| Compound | Space group | Case | Theory | Remark | Density of states at the Fermi level [states/(eV atom)] |
|---|---|---|---|---|---|
| NiAl | Pm-3m | randomly placed Al atoms on Ni sites, 11.8 per 100 lattice sites, or 24% of the Ni sites | PBEsol | a cell changed shape, which a film might not allow | 0.30 |
| tetragonal tantalum phosphide (TaP) | I4_1md | suspended (001)-oriented film, 0.57 nm in thickness,, 4 atomic layers, unlike faces with the top one Ta-terminated | RPBE on rescaled r²SCAN geometries | functionals differ widely on its moments | 0.861 |
| cubic Mo | Im-3m | B atoms randomly occupying interstitial sites, 3.0 per 100 lattice sites | PBEsol | - | 0.63 |
| tetragonal intermetallic CuAl2 | I4/mcm | suspended (110)-oriented film, 2.83 nm in thickness,, 27 atomic layers, both faces Al-terminated and cut 0.77 Å above the next Cu layer | r2SCAN | - | 0.347 |